DFT results

With DFT-PBEsol, we obtain for HMnO$_{2}$ (I4/m) a crystallographic density D$_{x}$ of 3.433 g/cm³, an average nearest-neighbor distance of 1.436 Å, a unit-cell parameter a of 10.82 Å, a c of 2.908 Å and a shortest Mn–X distance (X any atom) of 1.892 Å. When HMnO2 (manganite (γ), P21/c) is measured, the density is 4.3 g/cm³.
With DFT-PBE, we obtain for rhombohedral Sb (R-3m) a crystallographic density D$_{x}$ of 6.375 g/cm³, an average nearest-neighbor distance of 2.951 Å, a unit-cell parameter a of 4.378 Å, a c of 11.46 Å and a mean Sb-site bond distance (CN = 3) of 2.951 Å. As measured, it has a density of 6.7 g/cm³ (rhombohedral, 293 K) and a = 4.307, c = 11.273 Å (A7, 299 K).
With DFT-PBE, we obtain for LiSi$_{2}$ (lithium silicide) (P-3m1) a crystallographic density D$_{x}$ of 1.890 g/cm³, an average nearest-neighbor distance of 2.508 Å, a unit-cell parameter a of 3.812 Å, a c of 4.407 Å and a mean Li-site bond distance (CN = 6) of 2.849 Å.
With DFT-PBEsol, we obtain for Sn$_{3}$Hf$_{3}$N$_{8}$ (tin hafnium nitride) (Imm2) a crystallographic density D$_{x}$ of 9.051 g/cm³, an average nearest-neighbor distance of 2.103 Å, a unit-cell parameter a of 6.360 Å, a b of 6.385 Å, a c of 9.068 Å and an average distance from the Hf site to its first coordination shell of 2.151 Å.
With DFT-PBEsol, we obtain for InScAl2O6 (Imm2) a crystallographic density D$_{x}$ of 5.279 g/cm³, an average nearest-neighbor distance of 1.925 Å, a unit-cell parameter a of 5.185 Å, a b of 7.461 Å, a c of 5.037 Å and a mean In-site bond distance (CN = 5) of 2.175 Å.
With DFT-PBEsol, we obtain for ZnAuScO$_{4}$ (zinc gold scandium oxide) (R3m) a crystallographic density D$_{x}$ of 7.011 g/cm³, an average nearest-neighbor distance of 2.047 Å, a unit-cell parameter a of 3.450 Å, a c of 25.59 Å and a mean Sc-site bond distance (CN = 5) of 2.047 Å.
With DFT-PBEsol, we obtain for Si$_{5}$Ge$_{7}$ (Cm) a crystallographic density D$_{x}$ of 4.174 g/cm³, an average nearest-neighbor distance of 2.393 Å, a unit-cell parameter a of 14.61 Å, a b of 3.919 Å, a c of 9.379 Å and a conventional-cell β of 106.0 °.
Calculations on InGaTe3 (R32) with DFT-r2SCAN yield a crystallographic density D$_{x}$ of 6.207 g/cm³, an average nearest-neighbor distance of 2.855 Å, a unit-cell parameter a of 7.303 Å, a c of 19.72 Å and a mean Te-site bond distance (CN = 4) of 2.922 Å.